the aqueous conversion of [WO2(C2H3O2)(OH)2(H2O)]⁻ (distorted octahedral, singlet, ligand bound by 1 carboxyl O) to [WO2(C2H3O2)(OH)2]⁻ (trigonal bipyramidal, singlet, ligand bound by 1 carboxyl O), balanced by liquid water; ligand, in any protonation state: acetate / LC-ωPBE-D3(BJ)/SMD//B3LYP-D4 with no outer waters (remark: not checked against measurements) / standard Gibbs energy change at 25 °C: -2.5 kJ/mol
aqueous conversion of [In(HO2)(OH)(H2O)4]⁺ (octahedral, singlet, ligand bound by 1 O, protonated at O) to [In(HO2)(OH)(H2O)3]⁺ (trigonal bipyramidal, singlet, ligand bound by 1 O, protonated at O), balanced by liquid water; ligand, in any protonation state: peroxide / PBE0-D3(BJ)/SMD//B3LYP-D4 with no outer waters (remark: not checked against measurements) / standard Gibbs energy change at 25 °C: 11.8 kJ/mol
the aqueous conversion of [Co(SO4)2(H2O)4]²⁻ (octahedral, quartet, ligand bound by 2 sulfuryl O) to [Co(SO4)2(H2O)3]²⁻ (square pyramidal, quartet, ligand bound by 2 sulfuryl O), balanced by liquid water; ligand, in any protonation state: sulfate / r2SCAN-D4/SMD//B3LYP-D4 with no outer waters (remark: not checked against measurements) / standard Gibbs energy change at 25 °C: 18.8 kJ/mol
the aqueous conversion of [Zn(HO2)(H2O)5]⁺ (octahedral, singlet, ligand bound by 1 O, protonated at O) to [Zn(H2O2)(OH)(H2O)4]⁺ (octahedral, singlet, ligand bound by 1 OH, protonated at O and coordinated O), balanced by liquid water; ligand, in any protonation state: peroxide / PBE0-D3(BJ)/SMD//B3LYP-D4 with no outer waters (remark: not checked against measurements) / standard Gibbs energy change at 25 °C: -0.8 kJ/mol
aqueous conversion of [CeBr(H2O)8]²⁺ (tricapped trigonal prismatic, doublet) to [CeBr(H2O)7]²⁺ (dodecahedral, doublet), balanced by liquid water / PBE0-D3(BJ)/SMD//B3LYP-D4 with no outer waters (remark: not checked against measurements) / standard Gibbs energy change at 25 °C: -0.8 kJ/mol
the aqueous conversion of [VOF3(OH)(H2O)]⁻ (distorted octahedral, singlet) to [VOF3(OH)]⁻ (square pyramidal, singlet), balanced by liquid water / PBE0-D3(BJ)/SMD//B3LYP-D4 with no outer waters (remark: not checked against measurements) / standard Gibbs energy change at 25 °C: -11.8 kJ/mol
the aqueous conversion of [Cu(CH4N2S)(H2O)3]⁺ (distorted tetrahedral, singlet, ligand bound by 1 S) to [Cu(CH4N2S)(H2O)2]⁺ (T-shaped, singlet, ligand bound by 1 S), balanced by liquid water; ligand, in any protonation state: thiourea / LC-ωPBE-D3(BJ)/SMD//B3LYP-D4 with no outer waters (remark: not checked against measurements) / standard Gibbs energy change at 25 °C: -8.9 kJ/mol
aqueous conversion of [Ta(O2)2(OH)2(H2O)]⁻ (distorted pentagonal bipyramidal, singlet, ligand bound by 4 O) to [Ta(O2)2(OH)2(H2O)2]⁻ (dodecahedral, singlet, ligand bound by 4 O), balanced by liquid water; ligand, in any protonation state: peroxide / r2SCAN-D4/SMD//B3LYP-D4 with no outer waters (remark: not checked against measurements) / standard Gibbs energy change at 25 °C: 22.1 kJ/mol